formula	symmetry	case	method	remark	result
Pt4MoV	C2/m	-	PBE	-	length of lattice vector a 9.239 Å; unit-cell parameter b 2.758 Å; c-axis length 7.814 Å; calculated density 17.06 g/cm^3; average distance from each atom to its closest neighbor 2.721 Å; lattice parameter β (conventional cell) 115.0 deg
orthorhombic CuTe	-	sheet, 1 monolayer	r2SCAN	doubtful: it includes the strain energy of another functional's geometry	E_form -0.06 eV/atom
NiLaBN	P4/nmm	Fe replacing Ni (Fe_Ni), substituted fraction x = 1/8	r2SCAN	-	DOS within ~0.4 eV of E_F 0.369 states/eV per atom
InAgCs2Br2Cl4	I4/mmm	-	PBE+D3(BJ)	-	volume 30.6 Å3/atom
Bi2Sb2SeTe2S3	-	Si replacing Sb (Si_Sb) (3-fold site) in a sheet, with 12.5% silicon	PBEsol+D3	-	WF 4.76 eV
Ga3Se2S	Cm	sheet, 2L	PET-MAD-S 1.6+D3(BJ) (machine-learned potential)	-	cleavage energy E_cl 0.31 J/m2
AuKC2N2	R-3	Ba replacing K (Ba_K) (site 1 of 2), substituted fraction x = 1/6	PBE	-	ΔE_sub -0.24 eV
GeSiO4	I-4	neutral Ge on the Si site (Ge_Si), supercell size: 30 atoms, reference: pure elements	LDA	doubtful: it includes the strain energy of another functional's geometry	formation enthalpy 3.70 eV
Zn4CdS3Se2	Cm	As replacing Se (As_Se) (site 2 of 2), substituted fraction x = 1/6	vdW-DF-cx	doubtful	ΔE_sub 1.99 eV
Pb2Pd	I4/mcm	(101) surface plane, 11.1 Å thick film	PBEsol	-	average distance from each atom to its closest neighbor 2.838 Å; slab thickness between the outermost nuclei 9.481 Å; minimum interatomic distance 2.737 Å
AgCuI2	P21/m	sheet, 2 layers	PBE+D3	-	electron affinity 3.50 eV
vacancy-ordered double perovskite WCs2Cl6	-	(111) surface plane, 6.1 Å thick film	r2SCAN	-	WF 3.90 eV
HgCdSe2	P3m1	-	PET-OMat-S (machine-learned potential)	-	E_form -0.41 eV/atom
GeBiSbTe4	R3m	-	rev-vdW-DF2	-	volume 31.8 Å3/atom
ScSbSe2Te	R3m	-	PBE+D3(BJ)	-	E_form -0.85 eV/atom
Ti2ZrHf2N5	Imm2	(010) surface plane, 8.8 Å thick film	PBEsol	-	WF 2.37 eV
In3Ga2Te3Se2	C2/m	-	PBE	-	E_form -0.31 eV/atom
TiZrSi4	Amm2	(010) surface plane, 5.4 Å thick film	MACE-MPA-0 (machine-learned potential)	-	E_surf 1.98 J/m2
SiGe7	R3	-	GFN1-xTB (tight binding)	-	volume 22.2 Å3/atom
NbYBa2O6	Fm-3m	(110) surface plane, 9.0 Å thick film	PBE	-	E_surf 1.19 J/m2
InAl3Ag4	P-6m2	-	PET-OMAD-S (machine-learned potential)	-	E_form -0.03 eV/atom
BiSbTe3	-	Sn replacing Bi (Sn_Bi) in a sheet, substituted fraction x = 1/4	r2SCAN	-	WF 5.13 eV
HfPtSeSTe2	-	sheet	rSCAN	doubtful	DOS within ~0.4 eV of E_F 0.206 states/eV per atom
FeCo2Pt3	C2/m	-	PET-OMat-S (machine-learned potential)	-	E_form -0.15 eV/atom